DFT results

When Pd at the Σ13 (431)[-111] symmetric tilt grain boundary in fcc Cu (Γ = 1/0.98 atoms/nm²) is calculated with r2SCAN meta-GGA (remark: not checked against measurements), the free-surface segregation energy from a substitutional site in bulk Cu (negative if bound) (solute at its most stable site on either fracture surface) is -0.14 eV.